DFT results

| Compound | Space group | System | Method | Result |
|---|---|---|---|---|
| Sn3GeO8 | Pmm2 | - | SevenNet-0 (machine-learned potential) | volume 11.9 Å³/atom |
| ZrTaSiGe | Pmmm | at 12 GPa | PBE | lattice constant a 3.719 Å; lattice constant b 4.685 Å; lattice constant c 7.472 Å; density 9.513 g/cm³; mean distance to the nearest neighbour 2.628 Å; shortest distance from Si to its first shell of neighbours 2.618 Å |